We ran SevenNet-l3i5 (machine-learned potential) on Bi substituting for Si in Mg2SiO4 in P-3m1 (1 in 6) and found that its ΔE_sub is 7.29 eV. We ran r²SCAN on an As dopant on a Se site (next to 2 Cd and 4 Mg) in Cd₄Mg₂S₃Se₃ in P2/m (on 1 of 6 sublattice sites) and found that its ΔE_sub is 2.41 eV. We ran r²SCAN on an In dopant on a Zn site in nickel zinc nitride Ni₆Zn₂N in P4/mmm (on 1 of 8 sublattice sites) and found that its ΔE_sub is 0.34 eV. We ran MACE-MPA-0 (machine-learned potential) on a N dopant on an O site (next to 2 Sb and 1 Sc) in ScSbO₄ in C2/c (on 1 of 16 sublattice sites) and found that its ΔE_sub is 4.69 eV. We ran PBEsol on a N dopant on an O site in ruthenium copper oxide Ru₄Cu₃O₁₂ in Im3̄ (on 1 of 24 sublattice sites) and found that its ΔE_sub is 2.05 eV. When a Ge dopant on a Si site in scandium zinc silicide Sc₃Zn₄Si₂ in P31m (on 1 of 6 sublattice sites) is calculated with rev-vdW-DF2 (remark: doubtful: it includes the strain energy of another functional's geometry), the ΔE_sub is -0.06 eV. We ran optB88-vdW on a Bi dopant on a Se site (site 3 of 4) in AuPSe₄ in P1̄ (on 1 of 24 sublattice sites) (remark: doubtful: it includes the strain energy of another functional's geometry) and found that its ΔE_sub is 0.32 eV. When a P dopant on a S site (site 2 of 3) in SnTaS₃Se in P3m1 (on 1 of 12 sublattice sites) is calculated with rVV10 (remark: doubtful), the ΔE_sub is 1.76 eV. We ran HSE06 on an Ir dopant on a Co site in cobalt distannide in I4/mcm (on 1 of 8 sublattice sites) and found that its ΔE_sub is -1.45 eV. When an Al dopant on a Ge site (site 2 of 3) in yttrium platinum nickel germanide Y₂Pt₃NiGe₄ in C222 (on 1 of 12 sublattice sites) is calculated with PBEsol, the ΔE_sub is -0.84 eV. We ran r²SCAN on a La dopant on a Sr site in strontium palladium indium arsenide Sr₂Pd₄InAs₃ in C222 (on 1 of 6 sublattice sites) and found that its ΔE_sub is -0.82 eV. When an Ir dopant on a Cu site in cubic copper nitride (on 1 of 24 sublattice sites) is calculated with optB86b-vdW (remark: doubtful: it includes the strain energy of another functional's geometry), the ΔE_sub is 1.80 eV.